Simulation summary

With DFT (r2SCAN), we obtain for RhPtIn [P63/mmc] an interband ε$_{2}$ at 0.5 eV of 56, an interband ε$_{2}$ at 0.75 eV of 30, an interband ε$_{2}$ at 1 eV of 30, an interband ε$_{2}$ at 1.25 eV of 36, an interband ε$_{2}$ at 1.5 eV of 29 and an interband ε$_{2}$ at 2 eV of 21. With DFT (r2SCAN), we obtain for YMgSe$_{2}$ [R3m, #160] an interband ε$_{2}$ at 0.5 eV of 0.00, an interband ε$_{2}$ at 0.75 eV of 0.00, an interband ε$_{2}$ at 1 eV of 0.00, an interband ε$_{2}$ at 1.25 eV of 0.44, an interband ε$_{2}$ at 1.5 eV of 5.9 and an interband ε$_{2}$ at 2 eV of 4.6. With DFT (r2SCAN), we obtain for ScVRu$_{2}$ [Fm-3m, #225] an interband ε$_{2}$ at 0.5 eV of 70, an interband ε$_{2}$ at 0.75 eV of 43, an interband ε$_{2}$ at 1 eV of 34, an interband ε$_{2}$ at 1.25 eV of 41, an interband ε$_{2}$ at 1.5 eV of 42 and an interband ε$_{2}$ at 2 eV of 35. With DFT (r2SCAN), we obtain for LaPtCuSn$_{2}$ [P2$_{1}$/m, #11] an interband ε$_{2}$ at 0.5 eV of 38, an interband ε$_{2}$ at 0.75 eV of 23, an interband ε$_{2}$ at 1 eV of 17, an interband ε$_{2}$ at 1.25 eV of 16, an interband ε$_{2}$ at 1.5 eV of 15 and an interband ε$_{2}$ at 2 eV of 16. Calculations on TiMnC [P-62m, #189] with DFT (r2SCAN) yield an interband ε$_{2}$ at 3 eV of 29 and an interband ε$_{2}$ at 5 eV of 10. With DFT (r2SCAN), we obtain for Ba2Sr2Zn3 [R-3m] an interband ε$_{2}$ at 3 eV of 4.6 and an interband ε$_{2}$ at 5 eV of 2.4. With DFT (r2SCAN), we obtain for WC-type CrC an interband ε$_{2}$ at 3 eV of 24 and an interband ε$_{2}$ at 5 eV of 11. With DFT (r2SCAN), we obtain for Y2Ni3AlGe4 [P-4m2] an interband ε$_{2}$ at 3 eV of 14 and an interband ε$_{2}$ at 5 eV of 13.